Relaxed structures from a DFT study of N on C's site at the perfect screw dislocation in SiC (F-43m)

They can include metastable forms and reference structures, such as a clean host or a free molecule. Learned potentials proposed many of the starting structures, and made any amorphous part.

The defect in the dipole's cell (C287NSi288, charge +1), relaxed in r2SCAN:
576
Lattice="16.3671 -15.1168 1.5399 15.8743 15.1168 -1.5401 0 0 12.3218" pbc="T T T"
Si 23.153 7.871 -0.747
C 10.638 7.195 -0.575
C 21.359 7.276 -0.589
Si 10.64 5.308 -0.52
Si 12.42 7.832 -0.467
Si 19.551 10.427 -0.461
C 14.235 4.707 -0.378
C 19.578 4.761 -0.429
Si 16.007 5.359 -0.372
C 15.999 7.245 -0.409
Si 17.777 7.894 -0.437
C 12.417 9.719 -0.444
C 17.77 9.781 -0.399
Si 14.193 10.366 -0.37
Si 14.261 2.822 -0.265
C 14.173 12.252 -0.264
C 17.825 2.225 -0.225
Si 15.937 12.91 -0.229
Si 17.863 0.339 -0.026
Si 31.332 0.305 0.008
C 15.876 14.796 -0.037
C 10.926 -0.394 0.053
Si 4.423 0.368 0.068
Si 23.098 0.428 0.14
C 19.771 -2.812 0.322
Si 10.879 -2.282 0.3
C 4.373 2.248 0.298
Si 27.683 2.774 0.326
Si 21.54 -2.163 0.387
C 25.892 2.1 0.424
C 9.129 -2.992 0.525
Si 6.147 2.868 0.505
Si 9.096 -4.819 0.602
C 6.142 4.754 0.584
C 23.404 -5.341 0.67
Si 24.064 5.348 0.694
C 24.065 7.231 0.738
C 7.285 -5.364 0.841
Si 7.936 5.338 0.817
C 7.942 7.228 0.772
Si 25.195 -4.751 0.909
C 22.259 4.786 0.924
Si 9.739 7.821 0.926
C 25.185 -2.849 0.982
Si 22.256 2.932 1.018
Si 20.46 7.913 0.988
C 20.46 9.8 1.034
Si 5.424 -2.136 1.143
C 8.273 -0.463 1.123
C 9.805 2.143 1.078
C 11.551 4.683 1.066
Si 13.329 5.327 1.134
Si 18.679 5.389 1.117
C 13.321 7.213 1.092
C 18.678 7.273 1.087
Si 15.098 7.862 1.13
Si 11.523 10.335 1.087
C 3.651 -2.799 1.199
Si 26.969 -2.262 1.212
C 20.496 2.248 1.231
Si 11.575 2.795 1.181
C 16.907 4.738 1.18
C 15.091 9.747 1.163
Si 16.865 10.399 1.166
C 15.164 2.194 1.315
Si 16.925 2.853 1.292
C 16.839 12.284 1.277
C 26.896 -0.381 1.481
Si 1.751 0.339 1.544
Si 9.949 0.266 1.466
Si 15.225 0.308 1.523
Si 20.491 0.359 1.482
C 13.476 -0.351 1.566
C 5.32 -0.257 1.575
C 18.758 -0.294 1.555
Si 28.675 0.275 1.55
C 15.404 -12.925 1.744
Si 17.174 -12.269 1.77
C 17.084 -2.835 1.776
Si 13.52 -2.237 1.753
Si 18.848 -2.18 1.795
C 28.604 2.159 1.808
Si 3.474 2.874 1.84
C 17.152 -10.381 1.878
Si 13.574 -9.798 1.915
Si 18.929 -9.735 1.941
Si 15.345 -7.26 1.921
C 15.336 -5.372 1.886
Si 17.11 -4.723 1.886
C 11.757 -2.89 1.856
C 11.787 -10.449 1.981
C 13.565 -7.91 1.955
C 18.925 -7.847 1.969
C 20.707 -5.316 2.021
Si 11.765 -4.774 1.96
Si 8.183 -2.25 2.011
Si 9.986 -7.286 2.121
Si 20.708 -7.21 2.067
C 9.986 -5.409 2.122
Si 22.499 -4.697 2.148
C 22.508 -2.785 2.055
Si 6.999 0.444 2.107
C 7.053 2.308 2.098
Si 24.981 2.821 2.11
C 24.981 4.704 2.163
Si 23.156 7.884 2.332
Si 6.378 -4.694 2.444
C 8.858 4.695 2.43
C 26.112 -5.42 2.462
C 6.387 -2.794 2.539
Si 23.093 0.491 2.532
C 23.175 2.354 2.536
Si 8.858 2.803 2.497
Si 21.356 5.408 2.505
C 10.639 7.196 2.51
C 21.361 7.284 2.494
Si 24.313 -2.259 2.555
C 19.58 4.767 2.649
Si 10.645 5.31 2.563
Si 12.421 7.831 2.615
Si 17.775 7.893 2.643
C 12.418 9.716 2.64
Si 19.548 10.422 2.62
C 27.887 -2.897 2.731
C 14.229 4.704 2.703
Si 16.003 5.357 2.709
C 15.997 7.243 2.672
C 17.768 9.778 2.681
Si 14.193 10.366 2.712
Si 2.731 -2.175 2.804
Si 29.65 -2.24 2.837
C 12.48 2.161 2.787
Si 14.252 2.816 2.816
Si 19.588 2.887 2.76
C 14.174 12.252 2.82
C 17.831 2.228 2.854
Si 15.939 12.911 2.855
C 29.61 -0.354 3.032
C 10.733 -0.376 3.139
C 2.632 -0.292 3.051
C 16.135 -0.321 3.094
C 21.433 -0.248 3.073
Si 12.535 0.279 3.053
Si 17.877 0.344 3.058
Si 26.095 0.271 3.123
Si 31.357 0.306 3.078
Si 4.367 0.359 3.139
C 15.881 14.797 3.051
C 18.074 -12.892 3.288
Si 14.505 -12.301 3.32
C 14.423 -2.865 3.31
Si 16.184 -2.208 3.281
C 14.477 -10.413 3.431
Si 16.255 -9.763 3.427
Si 14.441 -4.751 3.418
C 19.773 -2.799 3.399
Si 10.836 -2.252 3.38
C 24.41 -0.457 3.434
C 4.371 2.25 3.378
Si 27.71 2.799 3.411
C 19.827 -10.358 3.489
C 16.245 -7.874 3.462
Si 12.672 -7.284 3.513
Si 18.024 -7.228 3.492
C 12.668 -5.4 3.485
C 18.017 -5.338 3.453
Si 19.796 -4.695 3.515
Si 21.544 -2.142 3.46
C 25.936 2.148 3.514
Si 10.898 -9.803 3.567
Si 21.607 -9.729 3.63
C 10.891 -7.924 3.616
C 21.607 -7.846 3.639
C 9.048 -2.82 3.601
Si 6.136 2.922 3.595
C 23.406 -5.364 3.747
Si 9.067 -4.742 3.679
C 6.137 4.782 3.672
Si 23.399 -7.252 3.797
Si 24.06 5.354 3.773
C 24.064 7.235 3.816
C 7.281 -5.344 3.922
Si 7.94 5.342 3.899
C 7.943 7.228 3.854
Si 25.222 -4.829 3.975
C 25.255 -2.995 4.037
C 22.256 4.786 4.017
Si 9.74 7.817 4.019
Si 22.255 2.924 4.08
Si 20.456 7.911 4.071
C 20.453 9.793 4.117
Si 5.424 -2.157 4.223
C 9.785 2.117 4.181
C 11.545 4.675 4.151
Si 13.326 5.322 4.217
Si 18.676 5.39 4.197
C 13.319 7.21 4.175
C 18.675 7.272 4.167
Si 15.098 7.86 4.212
C 15.091 9.747 4.245
Si 11.523 10.33 4.174
Si 16.866 10.4 4.248
C 3.65 -2.809 4.279
Si 27.01 -2.288 4.28
C 20.494 2.271 4.312
Si 11.564 2.781 4.27
C 16.905 4.738 4.259
C 15.163 2.194 4.391
Si 16.923 2.854 4.369
C 16.842 12.287 4.36
C 27.054 -0.396 4.535
Si 20.525 0.4 4.54
C 13.475 -0.354 4.613
C 5.26 -0.291 4.633
C 18.792 -0.285 4.647
Si 1.758 0.34 4.637
Si 15.222 0.307 4.584
Si 28.755 0.275 4.622
Si 6.98 0.417 4.624
Si 9.902 0.241 4.724
C 15.413 -12.924 4.823
Si 17.179 -12.268 4.849
Si 13.516 -2.239 4.822
C 11.753 -2.895 4.913
C 17.092 -2.828 4.86
Si 18.859 -2.176 4.879
C 28.625 2.16 4.887
Si 3.475 2.875 4.924
C 17.154 -10.381 4.958
Si 13.582 -9.788 4.998
Si 18.93 -9.737 5.022
C 13.57 -7.902 5.038
C 18.923 -7.85 5.049
Si 15.349 -7.255 5.003
C 15.339 -5.368 4.969
Si 11.764 -4.777 5.028
Si 17.114 -4.719 4.968
C 11.802 -10.432 5.064
Si 20.705 -7.219 5.145
C 20.7 -5.329 5.097
C 22.49 -2.823 5.113
C 24.408 -0.489 5.108
Si 9.985 -7.285 5.183
C 9.984 -5.408 5.171
Si 22.488 -4.721 5.218
C 7.042 2.24 5.157
Si 24.988 2.808 5.158
C 24.97 4.693 5.24
Si 8.176 -2.3 5.269
Si 23.152 7.875 5.415
Si 6.367 -4.707 5.533
Si 24.306 -2.33 5.453
C 8.848 4.691 5.511
C 26.112 -5.427 5.56
C 6.368 -2.821 5.642
C 8.265 -0.471 5.61
C 23.167 2.258 5.577
Si 8.838 2.797 5.576
Si 10.64 5.307 5.647
Si 21.35 5.41 5.582
C 10.638 7.193 5.597
C 21.357 7.282 5.577
C 19.575 4.768 5.731
Si 12.421 7.83 5.699
Si 17.777 7.895 5.725
C 12.417 9.715 5.725
Si 19.551 10.427 5.702
C 27.887 -2.904 5.822
Si 23.065 0.46 5.839
Si 19.577 2.891 5.84
C 14.234 4.708 5.784
Si 16.006 5.359 5.79
C 15.999 7.245 5.754
C 17.77 9.781 5.764
Si 14.192 10.365 5.795
Si 2.735 -2.169 5.886
Si 29.65 -2.243 5.924
C 12.499 2.164 5.869
C 17.823 2.228 5.932
Si 14.26 2.823 5.896
C 14.172 12.25 5.905
Si 15.936 12.91 5.938
Si 26.055 0.238 6.031
C 29.621 -0.357 6.129
C 2.661 -0.285 6.142
Si 12.618 0.279 6.13
Si 17.866 0.344 6.135
C 15.877 14.795 6.135
C 10.925 -0.392 6.214
C 16.117 -0.319 6.169
C 21.444 -0.279 6.203
Si 31.36 0.306 6.17
Si 4.424 0.369 6.23
C 18.076 -12.891 6.371
Si 14.516 -12.296 6.402
C 14.414 -2.861 6.389
Si 16.179 -2.207 6.36
C 14.483 -10.41 6.512
Si 16.258 -9.761 6.508
C 16.247 -7.874 6.542
C 18.018 -5.339 6.533
Si 14.436 -4.749 6.498
C 19.781 -2.804 6.48
Si 10.878 -2.281 6.461
C 4.374 2.249 6.46
Si 27.696 2.779 6.481
C 19.827 -10.357 6.571
Si 10.892 -9.801 6.646
Si 12.668 -7.281 6.594
Si 18.025 -7.229 6.573
C 12.659 -5.394 6.566
Si 19.797 -4.702 6.595
Si 21.562 -2.186 6.553
C 25.903 2.112 6.568
Si 21.606 -9.722 6.72
C 10.881 -7.913 6.696
C 21.606 -7.84 6.723
C 9.129 -2.991 6.687
Si 6.147 2.869 6.667
C 6.142 4.756 6.746
C 23.4 -5.354 6.825
Si 9.096 -4.817 6.763
Si 23.4 -7.246 6.878
Si 24.061 5.346 6.853
C 7.941 7.233 6.935
C 24.063 7.228 6.898
C 7.285 -5.361 7.003
Si 25.198 -4.773 7.043
Si 7.937 5.341 6.979
C 25.193 -2.884 7.077
C 22.257 4.772 7.082
Si 9.733 7.837 7.093
C 9.805 2.145 7.24
Si 22.23 2.918 7.162
C 11.551 4.685 7.231
C 18.678 7.273 7.25
Si 20.46 7.911 7.153
C 20.46 9.799 7.198
Si 11.515 10.345 7.249
Si 26.975 -2.265 7.346
Si 5.423 -2.136 7.306
C 8.272 -0.462 7.285
Si 11.575 2.796 7.344
C 16.906 4.738 7.341
Si 13.329 5.327 7.298
Si 18.678 5.39 7.28
C 13.321 7.214 7.257
Si 15.098 7.861 7.293
C 15.09 9.747 7.327
Si 16.865 10.398 7.33
C 3.651 -2.799 7.362
C 20.478 2.256 7.385
C 16.837 12.283 7.442
C 15.163 2.193 7.475
Si 16.924 2.853 7.453
C 26.935 -0.386 7.572
Si 9.948 0.266 7.628
Si 20.481 0.383 7.647
C 13.475 -0.352 7.726
C 5.319 -0.256 7.738
C 18.764 -0.293 7.715
Si 1.752 0.339 7.712
Si 15.224 0.308 7.683
Si 28.692 0.272 7.681
C 15.415 -12.923 7.907
Si 17.18 -12.266 7.932
C 17.09 -2.833 7.937
Si 13.52 -2.237 7.914
C 17.155 -10.38 8.04
C 15.337 -5.371 8.047
Si 17.113 -4.722 8.048
C 11.757 -2.89 8.017
Si 18.855 -2.181 7.957
C 28.605 2.156 7.964
Si 3.475 2.876 8.003
C 11.791 -10.445 8.139
Si 13.577 -9.795 8.076
Si 18.93 -9.735 8.103
C 13.566 -7.908 8.116
C 18.924 -7.848 8.13
Si 15.346 -7.259 8.082
Si 11.765 -4.774 8.121
Si 20.705 -7.214 8.227
C 20.701 -5.324 8.18
C 22.488 -2.814 8.201
Si 8.182 -2.249 8.173
Si 24.978 2.795 8.242
Si 9.984 -7.288 8.282
C 9.986 -5.41 8.283
Si 22.489 -4.713 8.303
Si 6.999 0.445 8.269
C 7.053 2.31 8.26
C 24.97 4.684 8.318
Si 23.156 7.877 8.494
C 26.097 -5.391 8.629
Si 6.378 -4.694 8.607
Si 24.287 -2.275 8.576
C 8.857 4.7 8.592
C 6.387 -2.794 8.701
C 23.148 2.297 8.652
Si 8.859 2.806 8.658
Si 10.643 5.318 8.725
Si 21.358 5.392 8.669
C 10.635 7.21 8.673
C 21.363 7.272 8.656
C 24.408 -0.467 8.754
C 19.579 4.762 8.813
C 15.998 7.242 8.834
Si 12.419 7.838 8.777
Si 17.775 7.892 8.806
C 12.411 9.725 8.802
C 17.769 9.777 8.843
Si 19.548 10.422 8.782
C 27.867 -2.888 8.892
Si 23.007 0.498 8.875
C 12.481 2.159 8.948
Si 19.582 2.884 8.93
C 14.23 4.703 8.864
Si 16.004 5.356 8.871
Si 14.188 10.369 8.874
Si 2.729 -2.175 8.967
Si 29.634 -2.239 9
C 17.827 2.225 9.015
Si 14.253 2.815 8.978
C 14.163 12.255 8.983
Si 15.93 12.911 9.018
C 29.577 -0.354 9.2
C 2.631 -0.293 9.218
C 21.402 -0.266 9.239
Si 12.534 0.278 9.213
Si 17.873 0.34 9.223
Si 26.037 0.26 9.176
Si 31.338 0.305 9.246
C 15.865 14.796 9.216
C 10.733 -0.377 9.299
C 16.132 -0.323 9.25
Si 4.366 0.36 9.303
Si 16.184 -2.21 9.442
C 18.076 -12.891 9.451
Si 14.504 -12.301 9.48
C 14.422 -2.867 9.47
Si 10.835 -2.253 9.541
C 4.372 2.251 9.541
C 14.477 -10.414 9.592
Si 16.255 -9.763 9.589
C 16.245 -7.875 9.623
C 12.666 -5.404 9.646
C 18.017 -5.338 9.615
Si 14.439 -4.754 9.579
C 19.779 -2.801 9.563
Si 21.556 -2.158 9.629
Si 27.687 2.785 9.566
C 19.828 -10.356 9.651
Si 10.891 -9.813 9.726
Si 12.669 -7.288 9.674
Si 18.025 -7.229 9.654
Si 19.797 -4.696 9.678
C 25.904 2.126 9.659
Si 21.608 -9.725 9.791
C 10.887 -7.932 9.776
C 21.608 -7.84 9.801
Si 9.066 -4.745 9.841
C 9.047 -2.822 9.762
Si 6.136 2.924 9.757
C 6.138 4.786 9.833
C 23.401 -5.348 9.908
Si 24.059 5.335 9.936
Si 23.4 -7.24 9.959
C 7.942 7.239 10.015
C 24.062 7.222 9.976
C 7.28 -5.349 10.084
Si 25.197 -4.763 10.137
Si 7.94 5.349 10.06
C 25.198 -2.887 10.188
C 22.261 4.752 10.177
Si 9.733 7.842 10.177
Si 20.457 7.907 10.231
C 9.786 2.117 10.341
Si 22.243 2.879 10.283
C 11.545 4.675 10.309
C 13.32 7.212 10.333
C 18.676 7.269 10.329
C 20.454 9.79 10.277
Si 11.514 10.348 10.334
C 3.651 -2.809 10.44
Si 26.971 -2.265 10.435
Si 5.425 -2.158 10.384
Si 11.565 2.781 10.43
C 16.906 4.736 10.421
Si 13.326 5.323 10.377
Si 18.678 5.386 10.361
Si 15.098 7.861 10.372
C 15.091 9.748 10.404
Si 16.866 10.4 10.407
C 20.483 2.246 10.476
Si 16.925 2.851 10.533
C 16.841 12.286 10.518
C 15.164 2.192 10.553
C 26.928 -0.385 10.693
Si 15.221 0.305 10.744
Si 20.519 0.367 10.744
C 13.474 -0.356 10.773
C 5.261 -0.291 10.795
C 18.775 -0.289 10.801
Si 1.749 0.339 10.8
Si 28.68 0.273 10.779
Si 6.981 0.417 10.785
Si 9.902 0.241 10.885
C 15.405 -12.925 10.986
Si 17.175 -12.269 11.011
C 17.088 -2.833 11.02
Si 13.515 -2.241 10.982
Si 18.853 -2.177 11.04
C 28.601 2.156 11.046
C 17.153 -10.382 11.119
C 15.337 -5.371 11.13
Si 17.112 -4.722 11.13
C 11.752 -2.897 11.074
Si 3.473 2.875 11.086
C 11.791 -10.443 11.223
Si 13.575 -9.795 11.158
Si 18.931 -9.735 11.183
C 13.566 -7.907 11.199
C 18.926 -7.846 11.21
Si 15.345 -7.259 11.164
Si 11.762 -4.78 11.189
Si 9.982 -7.293 11.344
Si 20.71 -7.211 11.307
C 9.982 -5.413 11.332
C 20.709 -5.316 11.261
C 22.508 -2.782 11.287
C 7.043 2.24 11.317
Si 24.961 2.782 11.338
Si 22.5 -4.695 11.386
Si 8.176 -2.301 11.43
C 24.968 4.678 11.404
C 26.096 -5.384 11.72
Si 6.368 -4.71 11.694
Si 24.306 -2.233 11.678
Si 8.839 2.797 11.736
C 8.848 4.692 11.67
Si 21.354 5.402 11.742
C 6.369 -2.823 11.802
C 8.266 -0.471 11.77
C 23.167 2.206 11.766
N 24.439 -0.498 11.922
C 27.863 -2.885 11.982
Si 2.734 -2.169 12.045
C 12.5 2.163 12.028
Si 19.585 2.88 12.009
Si 29.631 -2.239 12.085
C 29.57 -0.354 12.29
C 2.66 -0.286 12.3
C 16.113 -0.321 12.33
C 21.4 -0.301 12.311
Si 26.014 0.224 12.281
Si 12.619 0.278 12.291
C 18.072 -12.892 12.532
C 14.411 -2.863 12.55
Si 16.175 -2.208 12.521
Si 14.5 -12.302 12.561
C 14.476 -10.416 12.672
C 19.827 -10.356 12.732
Si 16.254 -9.764 12.669
C 16.245 -7.877 12.703
Si 18.024 -7.23 12.734
C 12.657 -5.398 12.727
C 18.016 -5.342 12.695
Si 14.434 -4.751 12.659
Si 10.886 -9.811 12.808
Si 12.665 -7.285 12.755
Si 19.795 -4.701 12.758
Si 21.606 -9.719 12.881
C 10.879 -7.92 12.857
C 21.608 -7.835 12.885
Si 23.401 -7.237 13.041
